AlN(0001), with NH2 on three in four of the top Al atoms and NH3 on the rest, carrying the product of RuCpEt(CO)2 → Ru(C5H5)Et(CO)* + CO, reaction Ru(C5H5)Et(CO)* + H2 → RuH(C5H5)(CO)* + C2H6, in-plane cell area 1.00 nm² by r2SCAN+rVV10 (remark: the polar slab has an unscreened field; the precursor's own reaction is doubtful) -> newly formed Ru-H bond length in the product 1.60 Å
Cu2O(100) with 5.6 bridging OH per nm² (a model of copper's native oxide), carrying the product of O-H* + Ru(EtCp)(dmpd) → O-Ru(EtCp)* + Hdmpd, reaction Ru(EtCp)* + H2 → RuH* + EtCpH, in-plane cell area 1.43 nm² by r2SCAN+rVV10 (remark: the precursor's own reaction is doubtful) -> newly formed Ru-H bond length in the product 1.61 Å